Q: What does r2SCAN give for Hf3CoN (space group Cmcm, no. 63)?
A: The calculated energy gap including spin-orbit interaction is 0.00 eV.

Q: What does r2SCAN+rVV10 give for CaAuBi2 (space group I4/mmm, no. 139)?
A: The calculated energy gap including spin-orbit interaction is 0.00 eV.

Q: What does r2SCAN give for Ca2Au3InGa4 (space group P-4m2)?
A: The calculated energy gap including spin-orbit interaction is 0.00 eV.

Task: estimate the r2SCAN result for YSc2SnC (space group P4/mmm, no. 123).
Answer: calculated energy gap including spin-orbit interaction 0.00 eV

Q: What does r2SCAN give for YIr2P (space group I41/amd)?
A: The calculated energy gap including spin-orbit interaction is 0.00 eV.

Q: What does HSE06 give for CaYSbO (space group P4/nmm, no. 129)?
A: The calculated energy gap including spin-orbit interaction is 0.00 eV.

Q: What does HSE06 give for SiBiP (space group Pc, no. 7)?
A: The calculated energy gap including spin-orbit interaction is 0.00 eV.

Task: estimate the r2SCAN+U result for AgNi2IrO6 (space group R3, no. 146).
Answer: calculated energy gap including spin-orbit interaction 0.00 eV

Task: estimate the r2SCAN result for La2MgRh4Sb3 (space group P-4m2, no. 115).
Answer: calculated energy gap including spin-orbit interaction 0.00 eV

Q: What does r2SCAN give for MnZnSb (space group P21/m, no. 11)?
A: The calculated energy gap including spin-orbit interaction is 0.00 eV.

Q: What does HSE06 give for K4NdAc3S8 (space group R-3m, no. 166) (remark: 4f levels left out)?
A: The calculated energy gap including spin-orbit interaction is 3.45 eV.

Q: What does r2SCAN give for MgAu6 (space group P4/mmm, no. 123)?
A: The calculated energy gap including spin-orbit interaction is 0.00 eV.

Q: What does r2SCAN give for TaNb2Pd8 (space group C2/m, no. 12)?
A: The calculated energy gap including spin-orbit interaction is 0.00 eV.

Q: What does r2SCAN give for CoRu3Ir12 (space group P4/mmm, no. 123)?
A: The calculated energy gap including spin-orbit interaction is 0.00 eV.

Q: What does r2SCAN+rVV10 give for La2YBi3 (space group Immm, no. 71)?
A: The calculated energy gap including spin-orbit interaction is 0.00 eV.

Task: estimate the HSE06 result for Ta4SiTe4 (space group Pbam, no. 55).
Answer: calculated energy gap including spin-orbit interaction 0.20 eV

Q: What does HSE06 give for HgSn3SbP (space group P21/m)?
A: The calculated energy gap including spin-orbit interaction is 0.00 eV.

Task: estimate the HSE06 result for Sr2SnBi2 (space group Immm, no. 71).
Answer: calculated energy gap including spin-orbit interaction 0.00 eV

Q: What does r2SCAN+rVV10 give for La3IrS2 (space group Immm, no. 71)?
A: The calculated energy gap including spin-orbit interaction is 0.00 eV.

Task: estimate the HSE06 result for InGeTe (space group R-3m, no. 166).
Answer: calculated energy gap including spin-orbit interaction 0.00 eV

Q: What does HSE06 give for Rb4Mn3SnCl12 (space group Im-3m, no. 229)?
A: The calculated energy gap including spin-orbit interaction is 3.56 eV.

Q: What does r2SCAN give for Sc2Ir (space group Fd-3m)?
A: The calculated energy gap including spin-orbit interaction is 0.00 eV.

Q: What does HSE06 give for NaIrO3 (space group Cmcm)?
A: The calculated energy gap including spin-orbit interaction is 0.62 eV and the calculated minimum direct band gap with spin-orbit coupling is 0.91 eV.

Q: What does r2SCAN give for ScHf3 (space group Pmm2, no. 25)?
A: The calculated energy gap including spin-orbit interaction is 0.00 eV.

Task: estimate the r2SCAN result for TaRh6Ga5 (space group Cmmm, no. 65).
Answer: calculated energy gap including spin-orbit interaction 0.00 eV

Q: What does r2SCAN give for WPt8 (space group I4/mmm, no. 139)?
A: The calculated energy gap including spin-orbit interaction is 0.00 eV.

Q: What does HSE06 give for YbPd2As2 (space group I4/mmm, no. 139)?
A: The calculated energy gap including spin-orbit interaction is 0.00 eV.

Task: estimate the r2SCAN result for Hf4PSe5 (space group C2/m, no. 12).
Answer: calculated energy gap including spin-orbit interaction 0.00 eV

Q: What does r2SCAN give for Hf6CrRu5 (space group Immm)?
A: The calculated energy gap including spin-orbit interaction is 0.00 eV.

Task: estimate the r2SCAN result for Y6Rh5Ir (space group Cmmm, no. 65).
Answer: calculated energy gap including spin-orbit interaction 0.00 eV

Task: estimate the r2SCAN result for TiAuZn (space group P63/mmc, no. 194).
Answer: calculated energy gap including spin-orbit interaction 0.00 eV

Q: What does r2SCAN give for Sc6Rh5Pt (space group Cmmm, no. 65)?
A: The calculated energy gap including spin-orbit interaction is 0.00 eV.